| Compound | Symmetry | System | Functional | Remark | Result |
|---|---|---|---|---|---|
| N_O defect in a-Ga-Zn-O (Ga/Zn = 1/2) | - | on a host O site, original nearest neighbours Ga (1.86 Å), Ga (1.88 Å) and Zn (1.96 Å) | HSE06 (relaxed in HSE06) | a learned potential made the glass; not checked against measurements, and a related check on crystals missed; the RPA puts such levels lower in energy; one site in one model | transition level below conduction band (+1/-1) 1.41 eV |
| (101)-oriented α-cristobalite SiO₂ with surface concentrations of 2.4 × 10¹⁴ OSi(CH3)3/cm² and 2.4 × 10¹⁴ OH/cm² | - | C atom (in C7H6O; bonded to H and 2 C; one of 5 alike) of reacted benzaldehyde (turned into C8H9O (with CH3 from the slab, on Si)), θ = 0.61 nm⁻² | r2SCAN ΔSCF on r2SCAN+rVV10 geometries | not checked against measurements; one of several forms of this termination; other products may be lower | core-level C 1s binding-energy shift (relative to C bonded to H and 2 C in gaseous benzaldehyde, a mean over 5 such atoms) -1.62 eV; initial-state part of the C 1s shift (relative to C bonded to H and 2 C in gaseous benzaldehyde, a mean over 5 such atoms) -0.81 eV; final-state (screening) part of the C 1s shift (relative to C bonded to H and 2 C in gaseous benzaldehyde, a mean over 5 such atoms) -0.81 eV |
| amorphous InZnO_x (In/Zn = 1/5) | - | O atom (neighbours Zn at 1.99 Å (which has 4 O), Zn at 2.02 Å (4 O), Zn at 2.02 Å (4 O), In at 2.21 Å (5 O); 2.44 Å from the defect) at an O vacancy (charge +2; the missing O was bonded to 2 In and 2 Zn; nearest metals Zn at 2.0 Å, In at 2.4 Å, Zn at 2.6 Å, In at 2.9 Å and Zn at 3.3 Å), 1 eV broadening, energies calibrated against the measured ZnO peak | r2SCAN with a full core hole | not checked against measurements; a learned potential made the glass | peak cross-section of the O K-edge absorption (1st of 4 peaks) 0.68 Mb; peak cross-section of the O K-edge absorption (2nd of 4 peaks) 0.81 Mb; peak cross-section of the O K-edge absorption (3rd of 4 peaks) 0.72 Mb; peak cross-section of the O K-edge absorption (4th of 4 peaks) 0.44 Mb |
| cubic ZrC | Fm3̄m | tungsten diffusion by exchange with a vacancy, substitutional on the Zr site, paired with a Zr vacancy, chemical potentials limited by the elemental phases or spontaneous vacancy formation, competing compounds neglected | DFT (r2SCAN) | this method missed its lab check; a lower path may be missing; diffusion in real samples may be far faster | activation energy of diffusion with equilibrium vacancies (Zr-rich) 12.54 eV; activation energy of diffusion with equilibrium vacancies (C-rich) 11.39 eV |
| La,Ta-codoped polar orthorhombic HfO₂ (Pca2₁) with 6.25% La and 6.25% Ta on the cation sites | - | ε = -2% (biaxial), (001) film, Hf₂₈La₂Ta₂O₆₄ SQS supercell, uniform P reversal, oxygen moving across the cation planes via a Pbcm structure | HSE06 on r2SCAN+rVV10 geometries | not checked against measurements | switching barrier 155.5 meV per formula unit |
| LaF3(0001) | - | ligand transfer F* + Al(CH3)3 → CH3* + AlF(CH3)2, which hands CH3 to a top La atom (originally bonded to 9 F; already with 2 CH3 in place of as many F), 1.33 nm² cell | HSE06-D3(BJ)//r2SCAN+rVV10 | not checked against measurements | adsorption energy before reaction (negative if bound) -1.64 eV; reaction energy (from the separated reactants to the adsorbed products, before desorption) -0.38 eV |
| hafnon (HfSiO₄) | - | bismuth atom occupying a silicon lattice site, at the chemical-potential limit giving the lowest formation energy, Δμ(Bi) = -1.72 eV, Δμ(Si) = -7.1 eV (elemental references) | r2SCAN with HSE06 band edges + a polaron self-interaction correction | not converged with the cell's size; not checked against measurements | formation energy with Fermi level at valence band top (charge 0) 4.70 eV |
| cubic Y2O3 | Ia-3 | Fe on Y's site, on the Y site with 6 O neighbours at a mean 2.28 Å, net spin 3 μB at charge +2 and 4 μB at charge +1 | hybrid DFT (HSE06) | the host also self-traps holes; such energies were too low in their lab check | vertical photoionization energy (hole release from charge +2) 1.89 eV |